We ran r²SCAN+rVV10 on orthorhombic BaAl4Se7 (#31) and found that its number of 5p electrons per barium atom in filled states is 6.0, its occupied Ba 5p band center relative to the valence band maximum is -12.89 eV, its number of 3p electrons per aluminum atom in filled states is 1.7, its number of 4p electrons per selenium atom in filled states is 4.7 and its occupied Se 4p band center relative to the valence band maximum is -2.17 eV.
When cubic TiTaCrIr (#216) is calculated with DFT (r2SCAN), the number of 3d electrons per titanium atom in filled states is 2.8, the mean energy of the filled titanium 3d states measured from the Fermi level is -2.45 eV, the number of 5d electrons per tantalum atom in filled states is 3.9, the mean energy of the filled tantalum 5d states measured from the Fermi level is -3.13 eV, the number of 3d electrons per chromium atom in filled states is 5.4 and the mean energy of the filled chromium 3d states measured from the Fermi level is -1.45 eV.
When triclinic C14H13CoNO7 (#2) is calculated with r²SCAN+rVV10, the number of 2p electrons per carbon atom in filled states is 2.5, the occupied C 2p band center relative to the valence band maximum is -6.21 eV, the number of 2p electrons per oxygen atom in filled states is 4.8 and the occupied O 2p band center relative to the valence band maximum is -5.08 eV.
When tetragonal HfTiAs (#129) is calculated with DFT (r2SCAN), the number of 4p electrons per arsenic atom in filled states is 3.8 and the mean energy of the filled arsenic 4p states measured from the Fermi level is -4.59 eV.
We ran DFT (r2SCAN) on La3NbO7 (Pnma) and found that its number of 5d electrons per lanthanum atom in filled states is 1.1, its occupied La 5d band center relative to the valence band maximum is -2.04 eV, its number of 4f electrons per lanthanum atom in filled states is 0.2, its occupied La 4f band center relative to the valence band maximum is -1.05 eV, its number of 4d electrons per niobium atom in filled states is 2.5 and its occupied Nb 4d band center relative to the valence band maximum is -3.42 eV.
When trigonal Sr2Ni4GeSi (#164) is calculated with DFT (r2SCAN), the number of 3p electrons per silicon atom in filled states is 3.5 and the mean energy of the filled silicon 3p states measured from the Fermi level is -3.39 eV.
We ran r²SCAN+U on kanonaite (MnAlSiO5) and found that its number of 2p electrons per oxygen atom in filled states is 5.2 and its occupied O 2p band center relative to the valence band maximum is -3.67 eV.
When cubic BaPt4Sn12 (#204) is calculated with DFT (r2SCAN), the number of 5p electrons per tin atom in filled states is 2.6 and the mean energy of the filled tin 5p states measured from the Fermi level is -2.81 eV.
We ran DFT (r2SCAN) on tetragonal TaVRh2 (#123) and found that its number of 5d electrons per tantalum atom in filled states is 3.9, its mean energy of the filled tantalum 5d states measured from the Fermi level is -3.05 eV, its number of 3d electrons per vanadium atom in filled states is 3.8, its mean energy of the filled vanadium 3d states measured from the Fermi level is -1.93 eV, its number of 4d electrons per rhodium atom in filled states is 8.2 and its mean energy of the filled rhodium 4d states measured from the Fermi level is -3.25 eV.
When TlTaWO6 (Ima2) is calculated with DFT (r2SCAN), the number of 5d electrons per tungsten atom in filled states is 3.0, the occupied W 5d band center relative to the valence band maximum is -4.05 eV, the number of 2p electrons per oxygen atom in filled states is 4.8 and the occupied O 2p band center relative to the valence band maximum is -2.17 eV.
When cubic Nb3Al3N (#227) is calculated with DFT (r2SCAN), the number of 4d electrons per niobium atom in filled states is 4.1, the mean energy of the filled niobium 4d states measured from the Fermi level is -2.63 eV, the number of 3p electrons per aluminum atom in filled states is 2.2, the mean energy of the filled aluminum 3p states measured from the Fermi level is -4.00 eV, the number of 2p electrons per nitrogen atom in filled states is 4.0 and the mean energy of the filled nitrogen 2p states measured from the Fermi level is -5.44 eV.
When orthorhombic Li2NpO4 (#62) is calculated with r²SCAN+U, the number of 6d electrons per neptunium atom in filled states is 1.7, the occupied Np 6d band center relative to the valence band maximum is -3.18 eV, the number of 5f electrons per neptunium atom in filled states is 3.6, the occupied Np 5f band center relative to the valence band maximum is -1.23 eV, the number of 2p electrons per oxygen atom in filled states is 4.7 and the occupied O 2p band center relative to the valence band maximum is -2.04 eV.
When hexagonal Ti5BSb3 (#193) is calculated with DFT (r2SCAN), the number of 5p electrons per antimony atom in filled states is 3.7 and the mean energy of the filled antimony 5p states measured from the Fermi level is -4.20 eV.
We ran r²SCAN+rVV10 on monoclinic ScZrTe4 (#10) and found that its number of 3d electrons per scandium atom in filled states is 1.8, its mean energy of the filled scandium 3d states measured from the Fermi level is -1.69 eV, its number of 4d electrons per zirconium atom in filled states is 2.9, its number of 5s electrons per tellurium atom in filled states is 1.8, its mean energy of the filled tellurium 5s states measured from the Fermi level is -10.42 eV and its number of 5p electrons per tellurium atom in filled states is 4.4.
We ran r²SCAN+rVV10 on trigonal KLiRuBr6 (#149) and found that its number of 3p electrons per potassium atom in filled states is 6.0, its occupied K 3p band center relative to the valence band maximum is -12.81 eV, its number of 4d electrons per ruthenium atom in filled states is 6.5, its occupied Ru 4d band center relative to the valence band maximum is -3.19 eV, its number of 4p electrons per bromine atom in filled states is 5.4 and its occupied Br 4p band center relative to the valence band maximum is -2.27 eV.
When orthorhombic La2Ga3Sn3 (#47) is calculated with DFT (r2SCAN), the number of 5d electrons per lanthanum atom in filled states is 2.4, the mean energy of the filled lanthanum 5d states measured from the Fermi level is -2.56 eV, the number of 4f electrons per lanthanum atom in filled states is 0.2, the mean energy of the filled lanthanum 4f states measured from the Fermi level is -1.29 eV, the number of 4s electrons per gallium atom in filled states is 1.3 and the mean energy of the filled gallium 4s states measured from the Fermi level is -5.44 eV.
When monoclinic InGa7N8 (#8) is calculated with DFT (r2SCAN), the number of 4p electrons per gallium atom in filled states is 1.0, the occupied Ga 4p band center relative to the valence band maximum is -3.36 eV, the number of 2p electrons per nitrogen atom in filled states is 4.2 and the occupied N 2p band center relative to the valence band maximum is -2.78 eV.
When Cu2In2O5 (P2/c) is calculated with r²SCAN+U, the number of 3d electrons per copper atom in filled states is 9.2, the occupied Cu 3d band center relative to the valence band maximum is -3.48 eV, the number of 5s electrons per indium atom in filled states is 0.6, the occupied In 5s band center relative to the valence band maximum is -5.33 eV, the number of 5p electrons per indium atom in filled states is 0.7 and the occupied In 5p band center relative to the valence band maximum is -3.82 eV.
When orthorhombic Te2SO7 (#31) is calculated with r²SCAN+rVV10, the number of 2p electrons per oxygen atom in filled states is 4.9 and the occupied O 2p band center relative to the valence band maximum is -3.20 eV.
When monoclinic CuAu2Zn8 (#12) is calculated with DFT (r2SCAN), the number of 3d electrons per copper atom in filled states is 9.8, the mean energy of the filled copper 3d states measured from the Fermi level is -3.45 eV, the number of 5d electrons per gold atom in filled states is 9.8, the mean energy of the filled gold 5d states measured from the Fermi level is -5.28 eV, the number of 3d electrons per zinc atom in filled states is 10 and the mean energy of the filled zinc 3d states measured from the Fermi level is -7.75 eV.
We ran DFT (r2SCAN) on tetragonal La2Pt4InGe3 (#115) and found that its number of 5s electrons per indium atom in filled states is 1.1, its mean energy of the filled indium 5s states measured from the Fermi level is -6.14 eV, its number of 5p electrons per indium atom in filled states is 2.0, its mean energy of the filled indium 5p states measured from the Fermi level is -3.53 eV, its number of 4s electrons per germanium atom in filled states is 1.4 and its mean energy of the filled germanium 4s states measured from the Fermi level is -9.21 eV.
We ran DFT (r2SCAN) on monoclinic La2MnC2 (#12) and found that its number of 5d electrons per lanthanum atom in filled states is 2.1, its number of 4f electrons per lanthanum atom in filled states is 0.2, its mean energy of the filled lanthanum 4f states measured from the Fermi level is -1.91 eV, its number of 3d electrons per manganese atom in filled states is 5.7, its mean energy of the filled manganese 3d states measured from the Fermi level is -2.20 eV and its number of 2p electrons per carbon atom in filled states is 3.2.
When BiCdO2Br (P21/m) is calculated with r²SCAN+rVV10, the number of 6s electrons per bismuth atom in filled states is 1.7, the occupied Bi 6s band center relative to the valence band maximum is -8.16 eV, the number of 6p electrons per bismuth atom in filled states is 1.5, the occupied Bi 6p band center relative to the valence band maximum is -3.17 eV, the number of 4d electrons per cadmium atom in filled states is 9.9 and the occupied Cd 4d band center relative to the valence band maximum is -6.79 eV.
When triclinic LiCo8O16 (#1) is calculated with r²SCAN+U, the number of 3d electrons per cobalt atom in filled states is 6.9, the occupied Co 3d band center relative to the valence band maximum is -3.35 eV, the number of 2p electrons per oxygen atom in filled states is 4.8 and the occupied O 2p band center relative to the valence band maximum is -3.03 eV.
When orthorhombic Y4Ga3Sn (#25) is calculated with DFT (r2SCAN), the number of 5s electrons per tin atom in filled states is 1.2, the mean energy of the filled tin 5s states measured from the Fermi level is -7.74 eV, the number of 5p electrons per tin atom in filled states is 3.0 and the mean energy of the filled tin 5p states measured from the Fermi level is -2.48 eV.
When hexagonal SrNi3Zn2 (#191) is calculated with DFT (r2SCAN), the number of 3d electrons per nickel atom in filled states is 9.1, the mean energy of the filled nickel 3d states measured from the Fermi level is -1.50 eV, the number of 3d electrons per zinc atom in filled states is 10 and the mean energy of the filled zinc 3d states measured from the Fermi level is -7.34 eV.
We ran DFT (r2SCAN) on hexagonal LaPt3Al2 (#191) and found that its number of 3p electrons per aluminum atom in filled states is 2.1 and its mean energy of the filled aluminum 3p states measured from the Fermi level is -4.06 eV.
When monoclinic C4H16In2N2Sb2Se7 (#15) is calculated with r²SCAN+rVV10, the number of 2p electrons per nitrogen atom in filled states is 3.1, the occupied N 2p band center relative to the valence band maximum is -8.29 eV, the number of 1s electrons per hydrogen atom in filled states is 0.6, the occupied H 1s band center relative to the valence band maximum is -6.11 eV, the number of 5s electrons per indium atom in filled states is 1.0 and the occupied In 5s band center relative to the valence band maximum is -5.80 eV.
When monoclinic Ag3NbBr2Cl6 (#12) is calculated with r²SCAN+rVV10, the number of 4d electrons per silver atom in filled states is 9.9, the occupied Ag 4d band center relative to the valence band maximum is -2.36 eV, the number of 4d electrons per niobium atom in filled states is 3.5, the number of 4p electrons per bromine atom in filled states is 5.5, the occupied Br 4p band center relative to the valence band maximum is -2.21 eV and the number of 3p electrons per chlorine atom in filled states is 5.3.
We ran DFT (r2SCAN) on aktashite (Cu6Hg3As4S12) and found that its number of 4p electrons per arsenic atom in filled states is 2.8, its number of 3p electrons per sulfur atom in filled states is 4.7 and its occupied S 3p band center relative to the valence band maximum is -4.24 eV.
We ran r²SCAN+rVV10 on tetragonal C12H20S6 (#88) and found that its number of 2p electrons per carbon atom in filled states is 3.2, its number of 1s electrons per hydrogen atom in filled states is 0.7, its occupied H 1s band center relative to the valence band maximum is -5.24 eV, its number of 3p electrons per sulfur atom in filled states is 4.1 and its occupied S 3p band center relative to the valence band maximum is -2.90 eV.
We ran r²SCAN+rVV10 on hexagonal Pb(SeH)I (#186) and found that its number of 6s electrons per lead atom in filled states is 2.0, its occupied Pb 6s band center relative to the valence band maximum is -7.02 eV, its number of 6p electrons per lead atom in filled states is 1.5, its number of 1s electrons per hydrogen atom in filled states is 0.6, its occupied H 1s band center relative to the valence band maximum is -4.72 eV and its number of 4p electrons per selenium atom in filled states is 4.5.